DFT results

r2SCAN+rVV10 with HSE06 band edges run on R32 Ni3Se2(01-12) on P212121 BaSiO3(001) (remark: this method failed a lab check: a barrier's change between two metals on one substrate) finished: electron Schottky barrier = 3.95 eV, hole Schottky barrier = 2.51 eV
r2SCAN+rVV10 with HSE06 band edges run on anti-Ruddlesden-Popper Na4OI2(001) contacted by cubic VN(100) (remark: this method failed a lab check: a barrier's change between two metals on one substrate) finished: electron Schottky barrier = 1.68 eV, hole Schottky barrier = 2.05 eV
r2SCAN+rVV10 with HSE06 band edges run on kesterite-type Cu2ZnGeTe4(001) contacted by cubic Ir(100) (remark: this method failed a lab check: a barrier's change between two metals on one substrate) finished: electron Schottky barrier = 0.140 eV, hole Schottky barrier = 0.249 eV
r2SCAN with HSE06 band edges run on BeTe(110) covered by Tm (remark: this method failed a lab check: a barrier's change between two contacts on one III–V crystal; this method failed a lab check: a barrier's change between two nitrides or other such compounds on Si or Ge; 4f levels left out) finished: electron Schottky barrier = 0.938 eV, hole Schottky barrier = 1.47 eV
r2SCAN+rVV10 with HSE06 band edges run on trigonal SrMg2Sb2(10-11) contacted by face-centered cubic Au(100), lattice match 4 (remark: this method failed a lab check: a barrier's change between two metals on one substrate) finished: electron Schottky barrier = 0.760 eV, hole Schottky barrier = 0.535 eV
r2SCAN+rVV10 with HSE06 band edges run on B1 KF(100) contacted by L12 ScRh3(100) (remark: this method failed a lab check: a barrier's change between two metals on one substrate) finished: electron Schottky barrier = 0.878 eV, hole Schottky barrier = 7.52 eV
r2SCAN+rVV10 with HSE06 band edges run on C2/m TaAs2(20-1) on P-3m1 CaMg2Bi2(10-11) (remark: this method failed a lab check: a barrier's change between two metals on one substrate) finished: electron Schottky barrier = 0.874 eV
r2SCAN+rVV10 with HSE06 band edges run on R32 Ni3S2(21-31) on Fddd RuAl2(001) (remark: this method failed a lab check: a barrier's change between two metals on one substrate) finished: electron Schottky barrier = 0.658 eV, hole Schottky barrier = -0.0641 eV